CeB6 (space group Pm-3m), +1% strain along [111], no Poisson relaxation | PBEsol+D3(BJ) (remark: doubtful) | electronic DOS in a window of about ±0.2 eV centered on the Fermi energy 0.701 states/eV per atom | spin polarization near the Fermi level 60.45 %
GaCuSe2 (space group Pmn2_1) | DFT (PBEsol) | electronic DOS in a window of about ±0.2 eV centered on the Fermi energy 0.044 states/eV per atom
FeAs (space group P6_3/mmc), input structure: wurtzite (B4) | DFT (PBEsol) (remark: not the ground state) | electronic DOS in a window of about ±0.2 eV centered on the Fermi energy 1.250 states/eV per atom | mean Fermi velocity ⟨vF⟩ 2.409 10⁵ m/s | spin polarization near the Fermi level -47.43 % | largest local spin magnetic moment μ_spin 1.538 Bohr magnetons | relative energy E_rel (reference: P63/mmc structure) 430.1 meV/atom; vs lab value: FeAs (MnP type, Pnma): ordered moment 0.5 μB (for Fe, double-helical magnetic order)
Be2CuAs2 (space group P-3m1) | DFT (PBE) | electronic DOS in a window of about ±0.2 eV centered on the Fermi energy 0.278 states/eV per atom
InSb (space group P4/nmm) | DFT (LDA) (remark: doubtful) | electronic DOS in a window of about ±0.2 eV centered on the Fermi energy 0.340 states/eV per atom | mean Fermi velocity ⟨vF⟩ 6.212 10⁵ m/s
B2 MnNi (space group Pm-3m) | DFT (PBEsol) | electronic DOS in a window of about ±0.2 eV centered on the Fermi energy 0.775 states/eV per atom | mean Fermi velocity ⟨vF⟩ 3.461 10⁵ m/s | spin polarization near the Fermi level -63.57 % | largest local spin magnetic moment μ_spin 3.329 Bohr magnetons
ordered Sn0.375Si0.125Ge0.5 (space group Cm), -2.25% [010] uniaxial strain | DFT (PBEsol) | electronic DOS in a window of about ±0.2 eV centered on the Fermi energy 0.129 states/eV per atom | strain energy 3.162 meV/atom | axial stress under uniaxial loading (tensile positive) -1.592 GPa
TiWO4 (space group Cmmm), +2.4% [010] uniaxial strain | DFT (PBE) | electronic DOS in a window of about ±0.2 eV centered on the Fermi energy 0.589 states/eV per atom | strain energy 7.084 meV/atom | axial stress under uniaxial loading (tensile positive) 8.271 GPa